First-principles data

crystal & space group & system & functional & remark & result \\
\hline
bare (111) surface of cubic bixbyite In$_{2}$O$_{3}$ & - & etch step *InCl + HCl(g) → *InCl-Cl + H (on 1 O) (HCl splitting its H-Cl bond; once the site has reacted with 1 HCl), supercell cross-section 1.78 nm² & r2SCAN+rVV10 & not checked against measurements; no saddle was found; the barrier from the intact adsorbed state is unknown & activation barrier (from the start of the path) 0.00 eV \\
β-silicon nitride & P6$_{3}$/m, hexagonal & Ti substituting for Si paired with the N vacancy (Ti$_\text{Si}$–V$_\text{N}$), N site surrounded by 3 Si atoms averaging 1.73 Å away, m$_{tot}$(q = 0) = 1 μB, m$_{tot}$(q = -1) = 0 μB & hybrid DFT (HSE06) & such energies were too low in their lab check & vertical emission energy if radiative (electron capture at charge 0) 2.04 eV; vertical photoionization energy (electron release from charge -1) 3.78 eV; vertical emission energy if radiative (hole capture at charge -1) 1.99 eV; vertical photoionization energy (hole release from charge 0) 3.72 eV \\
Cl substituting for Cu at the coincidence interface of Al-terminated θ-CuAl2(001) with Ti(0001) & - & A = 1.08 nm² per solute, coincidence lattice of 3:15 surface meshes, azimuthal rotation 15°, Ti strained by 0.1% and -3.6% & DFT (r2SCAN) & not checked against measurements; an idealized interface, with no sites tried inside the Ti; the partner has distorted; may depend strongly on the coverage; the host has moments that may be an artifact; the interface was relaxed in a higher electronic state; the conductor would break within itself first; the fracture surfaces are metastable & free-surface segregation energy from its most stable form, off the lattice sites beside an empty Cu site, in bulk CuAl2 (negative if bound) (solute on the Ti fracture surface) -5.01 eV \\
surface-fluorinated rutile-type SnO$_{2}$(110) with an areal F density of 9.3 nm⁻² & - & reaction Sn* + 4 F* + 4 HNMe2(g) → Sn vacancy + Sn(NMe2)4(g) + 4 HF(g) at a top Sn atom (originally bonded to 5 O and 1 F), 1.29 nm^2 surface supercell & RPBE//r2SCAN+rVV10 & r2SCAN+rVV10 missed its lab check on which materials etch; sensitive to the slab's thickness & overall reaction energy per atom removed 5.62 eV \\
glassy AlOF & - & ligand transfer F* + Ga(NMe2)3 → NMe2* + GaF(NMe2)2, which hands NMe2 to a top Al atom (originally bonded to 4 F and 2 O), 1.39 nm^2 surface supercell & RPBE//r2SCAN+rVV10 & r2SCAN+rVV10 missed its lab check on barriers; a higher saddle may lie on the way; a lower path may exist; one site of one small amorphous model; the barrier may be largely the molecule's release from another site; the starting site has a lower form & activation barrier (from the adsorbed state) 3.09 eV; transition-state energy (relative to the separated reactants) 1.90 eV; reverse barrier (from the adsorbed products) 2.14 eV; overall barrier (largest rise from any state to a later one, desorption included) 3.09 eV \\
diamond (carbon) & - & Be-vacancy complex (Be$_\text{C}$–V$_\text{C}$), charge -3, spin 1/2, about Cs symmetry, nucleus: C with 4 C at 1.54 to 1.56 Å, 2.48 Å from the atom with the most spin, mean of 2 alike & hybrid DFT (HSE06) & - & principal ¹³C hyperfine value (smallest in size) 15.0 MHz; principal ¹³C hyperfine value (middle in size) 15.2 MHz; principal ¹³C hyperfine value (largest in size) 22.0 MHz; core-polarization part of the isotropic ¹³C hyperfine coupling -2.13 MHz \\
pristine Cu(111) & - & band of the skeletal bend at N bonded to two C and two Cu (mixed with the rock of CH3 bonded to N; the higher in wavenumber of 2 such; one mode per cell) at the reacting site after the step SiMe3(NMe2) → SiMe3* + NMe2*, supercell cross-section 0.9 nm² & r2SCAN+rVV10 & the product may have lower forms & share of the named motion in the band 51 % \\
hafnon (hafnium silicate) & - & Sb substituting for Hf (Sb$_\text{Hf}$), net magnetization 1 μB (q = -2), 0 μB (q = -3) & DFT (r2SCAN) & one charge is never the lowest (negative U); a lower electronic state was found; one vibration describes it poorly; such barriers missed their lab check, and real ones can be far lower & classical capture barrier from the configuration-coordinate curves (electron capture at charge -2) 0.70 eV; Marcus capture barrier (electron capture at charge -2) 0.30 eV; Marcus capture barrier (hole capture at charge -3) 1.82 eV \\
hydroxylated α-cristobalite SiO$_{2}$(101) (single silanols, 4.9 OH/nm²) & - & band of the O-H stretch of weakly hydrogen-bonded OH bonded to Si (the lower in wavenumber of 2 such; one mode per cell) at the reacting site before the step O-H* + RuCp2 → O-Ru(C5H5)* + CpH, supercell cross-section 1.6 nm² & rev-vdW-DF2 & - & mean length of the stretching bonds 0.981 Å \\
ordered InAs$_{0.25}$P$_{0.75}$ & P$\bar{4}$3m, cubic & K interstitial defect (K$_\text{i}$), chemically ordered alloy & r2SCAN+rVV10 & - & Bader charge of the K atom (defect charge +1) 0.65 e \\
second transition state in the aqueous cleavage of the Ge-O bond of GeF3-OSiH3 (a cluster model of SiGe's oxide) by acid hydrolysis with H3O⁺ & - & 3 further explicit waters, etchant at 1 mol/L, associative path; at this point: Ge-O forms & ωB97M-V/SMD//B3LYP-D4 & - & Ge-O Wiberg bond order (bond to the leaving group) 0.74; intrinsic atomic orbital charge on the central Ge 1.89 e; intrinsic atomic orbital charge on the leaving O -0.97 e; Ge-O Wiberg bond order (forming bond) 0.03 \\
NbN (niobium nitride) & Fm$\bar{3}$m, cubic & (111) biaxial tension, equal in-plane strains, zero out-of-plane normal stress & RPBE & in r2SCAN the structure is unstable, or nearly so, even before it's strained & mean in-plane true stress (at 0.8% biaxial strain) 2.38 GPa; mean in-plane true stress (at 2% biaxial strain) 6.53 GPa; mean in-plane true stress (at 4% biaxial strain) 13.9 GPa; mean in-plane true stress (at 6% biaxial strain) 20.2 GPa; mean in-plane true stress (at 8% biaxial strain) 25.8 GPa; mean in-plane true stress (at 10% biaxial strain) 30.0 GPa \\
La$_{2}$Si$_{2}$O$_{7}$ glass & - & one H2 molecule, at one cell's bottleneck, in a ring of 3 La, 1 Si and 4 O atoms, centred 1.73 Å from the nearest atom of the undisturbed glass, closest contact H to O 1.99 Å & rev-vdW-DF2 on r2SCAN+rVV10 geometries & not checked against measurements; a learned potential made the glass; bonds of the glass change; a lower path may be missing & barrier to permeation (highest point of the easiest path through the glass, relative to the free gas) 1.12 eV; barrier to diffusion (highest point of the easiest path through the glass, relative to the lowest site) 1.10 eV \\
hydroxylated m-HfO$_{2}$(001) at a bridging OH coverage of 7.6 nm⁻² & - & C atom (in C11H24N3Zr; bonded to 3 H and N; one of 5 alike) of reacted ZrCp(NMe2)3 (turned into C11H24N3Zr (with H from the slab, on Hf and O)), surface concentration Γ = 0.95 nm⁻² & HSE06 ΔSCF on r2SCAN+rVV10 geometries & its lab check passed, but had no case like this; other products may be lower & core-level C 1s binding energy (from the vacuum level of the adsorbate-free surface, calibrated to one measured line) 290.79 eV \\
aqueous conversion of [Hg(NO3)(OH)(H2O)2] (distorted seesaw, singlet, ligand bound by 1 O) to [Hg(NO3)(OH)] (linear, singlet, ligand bound by 1 O) & - & balanced by liquid water; ligand, in any protonation state: nitrate & r2SCAN-D4/SMD//B3LYP-D4 with no outer waters & not checked against measurements & standard Gibbs energy change at 25 °C -7.8 kJ/mol \\
O vacancy with one H inside, in amorphous InAlO (cation ratio In:Al = 2:1) & - & mean of the values at the individual sites & HISS & a learned potential made the glass; not checked against measurements; leaves out levels buried in the valence band, so may be too shallow; some of its traps are shallow in r2SCAN, and may ionise in a larger cell & filled Kohn-Sham defect level relative to the conduction band minimum (charge -1) -1.47 eV \\